Computed values

Formula  Symmetry  System  Theory  Result  measured
L12 Au3Cu  -  +1% biaxial strain in the (111) plane  TM  calculated band gap E_g 0.00 eV  unstrained Au3Cu (ordered L1_2, Pm-3m): band gap 0 eV (metallic, no gap)
Mg3PbZn2S6  P1, triclinic  -  DFT-r2SCAN  electron effective mass 0.85 m_e  -
UWB4  Cmmm, orthorhombic  +3% biaxial strain in the (001) plane, other dimensions held  DFT-PBEsol  avg. NN distance r_NN 2.030 Å; shortest U–neighbor distance in the first coordination shell 2.695 Å; longest U bond length in the first coordination shell 3.200 Å  -
Ti6O  P-31c, trigonal  +1% biaxial strain in the (0001) plane  DFT-PBEsol  electronic density of states near the Fermi level (within about 0.4 eV) 0.859 states/eV per atom; ΔE vs. the undeformed cell 2.374 meV/atom; avg. in-plane stress (+ = tension) 2.651 GPa  -
NbMo2SiN2  P4mm, tetragonal  -  AM05  calculated band gap E_g 0.00 eV  -
BeGa2SiN4  I-42m, tetragonal  -  RPA@r2SCAN  ΔH_f -0.94 eV/atom  -
Cs2FeBrF6  I4/mmm, tetragonal  -2.4% uniaxial strain along [110]  DFT-r2SCAN  highest spin moment of any atom 4.216 μ_B; ΔE vs. the undeformed cell 2.209 meV/atom; uniaxial stress (tension positive) -1.237 GPa  -
Ta5Mn4Co  P4/mmm, tetragonal  at 16 GPa  DFT-r2SCAN  lattice constant a 2.995 Å; lattice constant c 14.97 Å; density 14.64 g/cm^3; avg. NN distance r_NN 2.587 Å; average of the 8 shortest interatomic distances from the Co site 2.608 Å  -